HISS gives Mg(Fe) in D019 Fe3Ga (site fraction 1/18) an electronic density of states near the Fermi level (within about 0.4 eV) of 0.279 states/eV per atom, a spin polarization near the Fermi level of -20.11 %, a net magnetic moment of the simulation cell (spin only) of 47.61 μB and a largest local spin magnetic moment μ_spin of 3.038 μB.
BEEF-vdW gives Si substituting for Al in RhGa4Al (I4/mcm) (1 in 4) (remark: doubtful) an electronic density of states near the Fermi level (within about 0.4 eV) of 0.362 states/eV per atom.
r²SCAN predicts that a (100) slab of monoclinic RbKBi2O4 (C2) (slab thickness = 9.8 Å) has an electron affinity of 2.81 eV.
HSE predicts that hexagonal Ca3PdAl3Ge2 (P-62m) has an electronic density of states near the Fermi level (within about 0.4 eV) of 0.331 states/eV per atom, a G_Hill of 49.50 GPa, a Young's modulus E in the Hill approximation of 120.0 GPa, an elastic stiffness constant C11 of 119.1 GPa, an elastic stiffness constant C12 of 34.44 GPa and an elastic stiffness constant C13 of 48.43 GPa.
DFT-LDA predicts that tetragonal CaY2In9 (P4/mmm) has an electronic density of states near the Fermi level (within about 0.4 eV) of 0.474 states/eV per atom.
GGA-PBEsol gives a (100) slab of tetragonal Cs2Rb2OAt2 (I4/mmm) (slab thickness = 14.2 Å) an ionization energy of 2.75 eV.
r²SCAN-L gives V(Nb)^0 (site 2 of 6) in orthorhombic Nb14RuPt (Cmmm) (32 atoms per supercell, pure elements as reference) (remark: doubtful: it includes the strain energy of another functional's geometry) a defect formation energy of 2.89 eV.
rVV10 predicts that a 2D slab of monoclinic Sn2PtS6 (C2/m) (1 layer thick) has an ionization energy of 6.49 eV.
rVV10 predicts that monoclinic Hf4S5Se2Te (Cm) (remark: doubtful: the average over energy may be far from the value at the Fermi level itself, and can even change the other way) has an electronic density of states near the Fermi level (within about 0.4 eV) of 0.192 states/eV per atom.
r²SCAN gives Pb(Mg) in cubic rubidium magnesium chloride (Pm-3m) (site fraction 1/7) a unit-cell parameter a of 5.099 Å, an average nearest-neighbor distance at the 6-coordinate dopant site of 2.780 Å and a ΔV/V (per-atom volumes) of 5.716 %.
GGA-PBEsol gives V(Cu)^0 (site 3 of 3) in monoclinic TiCu7Al5 (C2) (26 atoms per supercell, pure elements as reference) a defect formation energy of 1.26 eV.
r²SCAN predicts that the (11-20) surface of Ga3Al2PSb4 (R3m) (4.2 Å film) has an average nearest-neighbor distance of 2.514 Å, a film thickness (nucleus to nucleus) of 2.865 Å and a minimum atomic pair distance r_min of 2.291 Å.
BEEF-vdW gives H(i)^0 in monoclinic Zr3Ni4Ge2Si2 (C2/m) (33-atom simulation cell) an electronic density of states near the Fermi level (within about 0.4 eV) of 0.418 states/eV per atom.
PET-MAD-S 1.6 (machine-learned potential) gives tetragonal CdZnSnPbAs4 (I-4) a volume of 27.5 Å³/atom.
TM gives Al(Ti)^0 in tetragonal TiCo4Al3 (I4/mmm) (32-atom simulation cell) an electronic density of states near the Fermi level (within about 0.4 eV) of 0.454 states/eV per atom, a spin polarization near the Fermi level of 51.04 %, a net magnetic moment of the simulation cell (spin only) of 4.456 μB and a largest local spin magnetic moment μ_spin of 0.401 μB.
r²SCAN gives orthorhombic NbNiGe (Pnma) a unit-cell parameter a of 6.296 Å, a lattice parameter b of 3.756 Å, a length of lattice vector c of 7.171 Å, a mass density of 8.782 g/cc, an average nearest-neighbor distance of 2.448 Å and a mean Nb–neighbor distance (16 nearest neighbors) of 2.949 Å.
GGA-PBEsol gives monoclinic Ba3SrCu2Si4O14 (Cm) a ΔHf of -2.62 eV/atom.
GGA-PBEsol predicts that a (101) slab of tetragonal Fe8Sn (I4/mmm) (slab thickness = 12.9 Å) has an electronic density of states near the Fermi level (within about 0.2 eV) of 1.050 states/eV per atom, a spin polarization near the Fermi level of -20.12 % and a largest local spin magnetic moment μ_spin of 2.722 μB.
HSEsol predicts that beta-Cu2V2O7 (C2/c) (remark: not the ground state) has a net spin moment of 0.18 μB per atom.
r²SCAN+D3(BJ) gives P(S) (4-fold site) in orthorhombic Bi2OS2 (Cmme) (site fraction 1/12) (remark: doubtful) a net magnetic moment of the simulation cell (spin only) of 0.204 μB and a largest local spin magnetic moment μ_spin of 0.057 μB.
GGA-PBEsol predicts that monoclinic yttrium(III) selenide (C2/c) has a volume of 27.7 Å³/atom.
optB88-vdW gives Cd(Al) (site 2 of 2) in monoclinic In4Al2NP5 (Pm) (site fraction 1/4) (remark: doubtful: it includes the strain energy of another functional's geometry) a substitution energy of 2.04 eV.
r²SCAN+D3(BJ)-ATM predicts that Sr3Pd4Bi2Sb2 (P-3m1) has a ΔHf of -0.78 eV/atom.
r²SCAN predicts that a 2D slab of orthorhombic CoTeI (Pmmn) (3-layer-thick film) has an electronic density of states near the Fermi level (within about 0.2 eV) of 0.329 states/eV per atom.